First-principles data

Within r2SCAN+rVV10, the reaction O-H* + RuO4 → O-RuO3(OH)* at a full inhibitor layer of butylphosphonic acid (bound by BuPO3H2 + OH* → PC4H10O3* + H2O; 3.4 per nm²), less one molecule per cell, on amorphous SiO2 with 4.1 OH per 100 Å² of surface (1.45 nm² cell) (remark: an unconfirmed saddle; one patch of a glass that a learned potential made; the slab has a lower form) is found to have a shorter reacting H–O bond distance at the saddle point of 1.08 Å, a longer forming-or-breaking H-O distance at the TS of 1.40 Å and a Ru–O distance of the forming or breaking bond in the activated complex of 2.25 Å.